{"formula": "Q³ α-cristobalite SiO2(101) surface (4.9 SiOH nm⁻²)", "case": "band of the C-H stretch of CH bonded to two C and Hf (10 modes per cell) at the reacting site after the step O-H* + HfCp2Cl2 → O-Hf(C5H5)2Cl* + HCl, in-plane cell area of 1.6 nm²", "xc": "PBEsol", "remark": "the product may have lower forms", "mean internuclear distance r of the bonds taking part in the stretch [angstrom]": 1.091}